Simulation summary

Within r2SCAN meta-GGA, TiSi₂ [Cmcm] (C49 structure, axes a < c < b, uniaxial tension along [100], other stresses relaxed) is found to have an interatomic distance for the most elongated Si–Si neighbor pair under 12.5% tensile strain of 2.628 Å.

HfSi₂ [Cmcm] (C49 structure, axes c < a < b, in tension along [001], other stresses relaxed) was studied in r2SCAN meta-GGA (remark: past the first instability in r2SCAN), where its interatomic distance for the most elongated Si–Si neighbor pair under 26.2% tensile strain equals 2.727 Å.